With r2SCAN, we obtain for Zr5TiN6 (space group Pmmm, #47) (-2% biaxial strain in the (001) plane) a longest Zr–neighbour distance in the first coordination sphere of 2.305 Å and a strain perpendicular to the (001) plane of 1.337 %.
Calculations on PbZrO3 (space group Amm2) (-3% biaxial strain in the (001) plane) with PBE yield a longest Zr–neighbour distance in the first coordination sphere of 2.261 Å and a strain perpendicular to the (001) plane of 2.969 %.
With PBE+D3(BJ), we obtain for ordered Hf0.5Zr0.5Cl4 (space group P2, #3) (at 8 GPa) a longest Zr–neighbour distance in the first coordination sphere of 2.606 Å and a volume strain εV of -22.51 %.
With PBE+D3(BJ), we obtain for Hf3ZrS7Se (space group Cm) (-1.2% uniaxial strain along [010]) a longest Zr–neighbour distance in the first coordination sphere of 2.673 Å and an average strain perpendicular to the loading direction of 0.201 %.
With LDA, we obtain for Hf2ZrCN2 (space group Imm2, #44) (+2% biaxial strain in the (001) plane) a longest Zr–neighbour distance in the first coordination sphere of 2.317 Å and a strain perpendicular to the (001) plane of -1.167 %.
With r2SCAN, we obtain for Zr3Ge3N8 (space group C2) (+0.5% biaxial strain in the (100) plane) a longest Zr–neighbour distance in the first coordination sphere of 2.190 Å and a strain perpendicular to the (100) plane of -0.727 %.
Calculations on Hf3Zr2C2N3 (space group Cm, #8) (+1.5% biaxial strain in the (100) plane) with PBE yield a longest Zr–neighbour distance in the first coordination sphere of 2.386 Å and a strain perpendicular to the (100) plane of -0.790 %.
With LDA, we obtain for baddeleyite (zirconia) (-2% uniaxial strain along [001]) a longest Zr–neighbour distance in the first coordination sphere of 2.205 Å and an average strain perpendicular to the loading direction of 0.341 %.